With rev-vdW-DF2//r2SCAN+rVV10, we obtain for the reaction Al* + PMe3(g) → Al(PMe3)* at a top Al atom (originally bonded to 5 F) on α-AlF3(01-12) at its fivefold site (1.92 nm² cell) (remark: not checked against measurements) a reaction energy ΔE for taking up the ligand of -1.91 eV.

With PBEsol ΔSCF on r2SCAN geometries, we obtain for the (O(i) + Si(Hf)) complex in ZrHfO4 (Pc) (polar orthorhombic phase, Hf and Zr in alternate (001) planes, charge +2, on the O site with 2 Hf at 2.13 to 2.25 Å and 2 Zr at 2.13 to 2.26 Å, atom: Si with 4 O at 1.63 to 1.74 Å, part of the defect) (remark: such values missed their lab check; the frozen core may make Si's shifts 10 to 20% too large) a Si 2p core-level shift with respect to Si_Hf in the 0 charge state of 0.34 eV.

Calculations on an O atom (bonded to 2 In and 1 Ga; 3.72 Å from the defect) at an O vacancy holding one H (charge +1; as H on metal; the missing O was bonded to 1 In, 1 Ga and 2 Zn; nearest metals Ga at 1.9 Å, In at 2.3 Å, Zn at 2.6 Å, Zn at 3.1 Å and In at 3.6 Å) in amorphous form of InGaZnO4 with DFT-r2SCAN (remark: such values missed their lab check; a learned potential made the glass; includes a lasting rearrangement of the glass) yield an oxygen-17 quadrupolar coupling C_Q of 5.43 MHz and an asymmetry η_Q of the quadrupole coupling tensor of 0.55.

With transition-state theory on optB88-vdW//r2SCAN+rVV10 (no better than guessing on published processes), we obtain for the initial uptake of bis(ethylcyclopentadienyl)ruthenium after the inhibitor chlorotrimethylsilane (100 Pa; a layer with a one-molecule gap in each cell wherever it stays) on bare Ru(0001) vs. methylated a-SiO2 as a SiOCH model (2.8 nm⁻² Si-CH3, 1.4 nm⁻² OH) (gas-phase precursor at a pressure of 10 Pa) (remark: r2SCAN+rVV10 missed its lab check on sticking probabilities; first steps on ideal surfaces, not a film's selectivity; one patch of a glass that a learned potential made; the slab may have a lower form; this approach missed its lab check on selectivity; uptake on Ru(0001) may be too high; uptake on SiOCH may be too high) a log10 of the ratio of the uptake rate on Ru(0001) to that on SiOCH at 250 °C of 14.7.

Calculations on the reaction Si-O + H2O → Si-OH + H-O of one molecule with one Si-O bond in amorphous SiO2 network (attack at the Si of one SiO4 unit, 1.62 Å bond taken as typical, leaving O shared by 2 Si with a bridging angle of 128°) with r2SCAN on r2SCAN+rVV10 geometries (remark: the same calculation in r2SCAN+rVV10 missed its lab check on reaction energies; a learned potential made the glass) yield an overall reaction energy from the free gas molecule and guest-free glass to the product (negative if downhill) of 0.75 eV.

Calculations on Ru (P63/mmc) (under a constant hydrostatic tension of 2 GPa, in tension along [0001], other stresses relaxed, stress and strain counted from the hydrostatic state) with DFT-r2SCAN (remark: past the first instability in r2SCAN) yield an enthalpy per atom at 22.5% tensile strain relative to zero strain of 697.9 meV per atom.

With LAK ΔSCF on r2SCAN geometries, we obtain for an O atom (neighbours Zn at 1.94 Å (which has 4 O), Zn at 1.99 Å (4 O), In at 2.10 Å (6 O), In at 2.25 Å (5 O); 2.75 Å from the defect) at an O vacancy holding one H (charge -1; as H on metal; the missing O was bonded to 2 In and 1 Zn; nearest metals Zn at 1.8 Å, In at 2.1 Å, In at 2.3 Å, In at 3.3 Å and In at 3.4 Å) in amorphous In-Ga-Zn oxide (In:Ga:Zn = 2:1:3) (remark: not checked against measurements; a learned potential made the glass; metals trap two of the electrons, and in HSE06 such forms are almost never as stable as charge +1; includes a lasting rearrangement of the glass; without the cell's charged background, about 0.2 eV higher per unit of positive charge) an O 1s core-level binding energy shift relative to the O average in the defect-free film of 0.10 eV.

Calculations on the decomposition of adsorbed cyclo[CH(SiH2)CHCHCHCH] to surface-bound cyclopentadienyl and SiH2 on the silicon-terminated (021) face of C49-TiSi2 (lattice constants a < c < b) with rev-vdW-DF2 (remark: not checked against measurements) yield a ΔE of reaction with adsorbates at infinite separation of 0.08 eV.